First-principles data

Task: estimate the r2SCAN result for N_O in a-InGaZnO4 (net charge 0, bond distances: N-Ga 1.90 Å, N-In 2.16/2.19 Å) (remark: a learned potential made the glass).
Answer: Bader charge on that N atom -1.09 e